DFT results

Task: estimate the rev-vdW-DF2 result for the reaction MoO2(acac)2* + O* → MoO2(acac)* + CH3C(O)2CHC(CH3)O* on Mo(111) (acac: acetylacetonate) (remark: the saddle is only one stage's, and another may be higher; the barrier may be too low, as DFT didn't follow the whole path; DFT didn't follow the whole path).
Answer: r(Mo···O) of the scissile bond in the transition structure 3.27 Å, length of the forming C-O bond in the transition state 1.42 Å, ν‡ (magnitude of the imaginary frequency, fixed slab) 94 cm^-1, q_ads(TS), net Bader charge -3.63 e and ZPE correction to E_a,fwd 0.06 eV

Task: estimate the rev-vdW-DF2 result for the reaction MoO2Cl* → MoOCl* + O* on Si-terminated tetragonal MoSi2(112) (remark: the saddle has no imaginary mode on a rigid slab).
Answer: r(Mo···O) of the scissile bond in the transition structure 2.22 Å, q_ads(TS), net Bader charge -2.11 e and ZPE correction to E_a,fwd -0.02 eV